## Al<sub>2</sub>AsSb [R3m, #160], uniaxial strain ∥ [11-20]: +1%
DFT (r2SCAN) results
cell length a: 4.193 Å
c-axis length: 20.56 Å
ρ<sub>calc</sub>: 3.963 g/cm3
mean nearest-neighbour distance: 2.519 Å
shortest bond length from As to its first coordination sphere: 2.465 Å
distance from arsenic to the furthest atom in its first coordination sphere: 2.542 Å

## Ba<sub>6</sub>Sr<sub>2</sub>MgCa<sub>3</sub> [Imm2, #44], uniaxial strain ∥ [100]: -0.75%
hybrid DFT (HSE06) results
theoretical electronic band gap: 0.00 eV

## Cs2Li2MgZnS4 [C222]
PBEsol+D3(BJ) results
longitudinal wave velocity of the polycrystalline aggregate: 4.384 km s⁻¹
S-wave velocity of the polycrystalline material: 2.638 km s⁻¹
Debye temperature from elastic constants: 310.1 K

## ZrTiNi<sub>2</sub>Ge<sub>4</sub> [P4mm, #99]
rev-vdW-DF2 results
volume: 15.5 A^3/atom

## Nb<sub>5</sub>TaIr<sub>2</sub> [P-4m2, #115]
DFT-PBEsol results
incompressibility: 243 GPa

## Li<sub>6</sub>Br<sub>2</sub>ICl<sub>3</sub> [P1, #1]
DFT-PBEsol results
S-wave velocity of the polycrystalline material: 1.631 km s⁻¹
Debye temperature from elastic constants: 191.3 K

## BaBi [P-6m2, #187]
PET-OMAD-S (machine-learned potential) results
volume: 43.8 A^3/atom

## NbTiN [P4/nmm, #129]
DFT (r2SCAN) results
out-of-plane (c-axis) ρλ product: 88.36 10⁻¹⁶ Ω m²

## HfSn2GeO8 [Cmm2]
DFT (r2SCAN) results
heat of formation: -2.34 eV atom⁻¹

## Mg<sub>2</sub>HgZnTe<sub>4</sub> [Pmm2, #25], +0.8% (100) biaxial strain
DFT-PBEsol results
lowest zone-center optical phonon frequency (negative if imaginary): 26.01 1/cm

## BaB<sub>2</sub>ZrO<sub>6</sub> [R-3, #148]
hybrid DFT (HSE06) results
theoretical electronic band gap: 6.08 eV

## AlSiP [R3m, #160]
hybrid DFT (HSE06) results
theoretical E<sub>g</sub>^dir: 2.633 eV

## SnPt2S4Se2 [P3m1], +3% uniaxial strain along [1-100], other dimensions held
HSE06+D3(BJ) results
theoretical E<sub>g</sub>^dir: 1.432 eV
strain energy E<sub>s</sub>: 10.53 meV/atom
longitudinal stress in uniaxial tension (+) or compression (−): 5.673 GPa

## Sc2S3 [R-3], at 1.5 GPa
MACE-MPA-0 (machine-learned potential) results
volume: 21.3 A^3/atom

## Na2GeMoN4 [I-4]
r²SCAN+rVV10 results
heat of formation: -0.48 eV atom⁻¹

## Cd<sub>5</sub>Se<sub>2</sub>Te<sub>3</sub> [I-4m2, #119]
PET-OMAD-S (machine-learned potential) results
isotropic average of the lattice thermal conductivity tensor at 300 K: 3.716 W/m·K
in-plane (⊥ c) lattice thermal conductivity at 300 K: 4.052 W/m·K
κ<sub>l</sub>,avg (300 K, no isotope scattering): 3.758 W/m·K

## Zn<sub>2</sub>GeSeS<sub>3</sub> [Cm, #8]
DFT-PBEsol results
heat of formation: -0.58 eV atom⁻¹

## LaPd<sub>2</sub>Si [R-3m, #166]
PET-OMAD-S (machine-learned potential) results
volume: 19.7 A^3/atom

## HfTaSnSe6 [P3m1]
rVV10 results
theoretical electronic band gap: 0.00 eV

## AuAg [Fd-3m]
hybrid DFT (HSE06) results
theoretical electronic band gap: 0.00 eV

## Ge<sub>3</sub>Si [R3m, #160]
HISS results
theoretical electronic band gap: 1.23 eV

## Hf<sub>2</sub>GaBi<sub>3</sub> [P-4m2, #115], -3% (001) biaxial strain
DFT-PBEsol results
electronic density of states near the Fermi level (within about 0.2 eV): 0.398 states/eV per atom
strain energy E<sub>s</sub>: 24.93 meV/atom
mean in-plane normal stress in the tension-positive convention: -6.089 GPa

## NaLa2TaO6 [P21/c], -2.4% biaxial strain in the (010) plane
HSE12s+SOC results
theoretical E<sub>g</sub>^dir: 6.101 eV
strain energy E<sub>s</sub>: 9.089 meV/atom
mean in-plane normal stress in the tension-positive convention: -4.590 GPa

## Nb3IrPd2 [P4/mmm]
DFT-PBEsol results
incompressibility: 231 GPa

## YMo<sub>5</sub> [P4/mmm, #123], with the lattice vectors of ScMo<sub>5</sub>
DFT-PBEsol results
out-of-plane (c-axis) ρλ product: 13.86 10⁻¹⁶ Ω m²

## LaAgAlIn [F-43m, #216], with the lattice vectors of LaAgZnIn
hybrid DFT (HSE06) results
theoretical electronic band gap: 0.00 eV

## Cs<sub>4</sub>MoWO<sub>4</sub>S<sub>4</sub> [C2, #5]
SevenNet-l3i5 (machine-learned potential) results
S-wave velocity of the polycrystalline material: 1.049 km s⁻¹
Debye temperature from elastic constants: 109.5 K

## HfMoN [P4/nmm, #129]
DFT (r2SCAN) results
heat of formation: -1.28 eV atom⁻¹

## NbRh<sub>2</sub> [Cmmm, #65]
DFT (LDA) results
electronic density of states near the Fermi level (within about 0.2 eV): 0.641 states/eV per atom

## Hf6N2O [P-31m], at 2.5 GPa
hybrid DFT (HSE06) results
theoretical electronic band gap: 0.00 eV

## Cd<sub>5</sub>SeTe<sub>4</sub> [R-3m, #166]
DFT-PBEsol results
heat of formation: -0.30 eV atom⁻¹

## LaLu<sub>3</sub>S<sub>4</sub>F<sub>4</sub> [Imm2, #44]
DFT-PBEsol results
longitudinal wave velocity of the polycrystalline aggregate: 4.821 km s⁻¹
S-wave velocity of the polycrystalline material: 2.527 km s⁻¹
Debye temperature from elastic constants: 330.7 K